First-principles data

| compound | space group | system | theory | remark | result |
|---|---|---|---|---|---|
| CuSr2(101) surface | I4/mcm | 7.7 Å thick film | r²SCAN | - | mean density of states in a window of roughly ±0.2 eV centred on E_F 0.716 states/eV per atom |
| Ga2Pd2ScLa | - | slab model of the (10-10) surface, ≈12 Å thick, Ga → Al substitution at the outermost Ga sites | HSE | - | mean density of states in a window of roughly ±0.2 eV centred on E_F 0.512 states/eV per atom |
| AlNi2Pt6 | C2/m | - | N12 | - | mean density of states in a window of roughly ±0.2 eV centred on E_F 1.212 states/eV per atom; spin polarisation near the Fermi level -17.68 %; largest atomic spin magnetic moment 0.284 μ_B |
| LaPd5Al2 | I4/mmm | (100) surface, 6.2 Å film | GGA-PBEsol | doubtful | mean density of states in a window of roughly ±0.2 eV centred on E_F 0.358 states/eV per atom |